Simulation summary

According to PBEsol, the hexagonal plutonium sesquioxide(10-11) surface (8.5 Å film) has a mean nearest-neighbor separation of 2.224 Å, an extent of the slab's atomic coordinates along the surface normal of 7.577 Å and a smallest interatomic separation of 2.135 Å.
At the PBEsol level, the Mn<sub>3</sub>Co<sub>2</sub>(100) surface (C2/m, monoclinic) (8.2 Å film) (remark: doubtful) shows a mean nearest-neighbor separation of 2.333 Å, an extent of the slab's atomic coordinates along the surface normal of 7.405 Å and a smallest interatomic separation of 2.302 Å.
At the r2SCAN level, the Ra<sub>2</sub>PdO<sub>3</sub>(010) surface (Immm, orthorhombic) (8.2 Å film) shows a mean nearest-neighbor separation of 2.256 Å, an extent of the slab's atomic coordinates along the surface normal of 6.710 Å and a smallest interatomic separation of 1.992 Å.
At the HSE06 level, the (001) surface of CsO4Br (I41/amd) (11.1 Å film) shows a mean nearest-neighbor separation of 1.879 Å, an extent of the slab's atomic coordinates along the surface normal of 9.263 Å and a smallest interatomic separation of 1.608 Å.
At the HSE06 level, the Ag<sub>2</sub>ClBr(010) surface (Fmm2, orthorhombic) (5.9 Å film) shows a mean nearest-neighbor separation of 2.595 Å, an extent of the slab's atomic coordinates along the surface normal of 4.268 Å and a smallest interatomic separation of 2.553 Å.
At the r2SCAN level, the Ni<sub>2</sub>CuAl<sub>3</sub>(110) surface (P4/mmm, tetragonal) (8.2 Å film) shows a mean nearest-neighbor separation of 2.449 Å, an extent of the slab's atomic coordinates along the surface normal of 6.283 Å and a smallest interatomic separation of 2.375 Å.
At the PBEsol level, the (001) surface of Fe8Sn (I4/mmm) (5.3 Å film) shows a mean nearest-neighbor separation of 2.450 Å, an extent of the slab's atomic coordinates along the surface normal of 4.542 Å and a smallest interatomic separation of 2.385 Å.
At the r2SCAN level, the (110) surface of Sc3AuIn2 (P4/mmm) (9.4 Å film) shows a mean nearest-neighbor separation of 2.938 Å, an extent of the slab's atomic coordinates along the surface normal of 7.247 Å and a smallest interatomic separation of 2.760 Å.
At the HSE06 level, the ULa<sub>2</sub>O<sub>6</sub>(11-20) surface (P-3m1, trigonal) (7.8 Å film) shows a mean nearest-neighbor separation of 2.154 Å, an extent of the slab's atomic coordinates along the surface normal of 5.958 Å and a smallest interatomic separation of 1.951 Å.
According to r2SCAN, the Ag<sub>3</sub>Te(0001) surface (P6<sub>3</sub>/mmc, hexagonal) (9.5 Å film) has a mean nearest-neighbor separation of 2.891 Å, an extent of the slab's atomic coordinates along the surface normal of 7.039 Å and a smallest interatomic separation of 2.832 Å.
At the r2SCAN level, the HfTa<sub>2</sub>MoC<sub>3</sub>(11-20) surface (R3m, rhombohedral) (7.8 Å film) shows a mean nearest-neighbor separation of 2.107 Å, an extent of the slab's atomic coordinates along the surface normal of 6.237 Å and a smallest interatomic separation of 1.993 Å.
According to r2SCAN, the Ca<sub>3</sub>PdNi(010) surface (P2<sub>1</sub>/m, monoclinic) (8.3 Å film) has a mean nearest-neighbor separation of 2.740 Å, an extent of the slab's atomic coordinates along the surface normal of 7.201 Å and a smallest interatomic separation of 2.197 Å.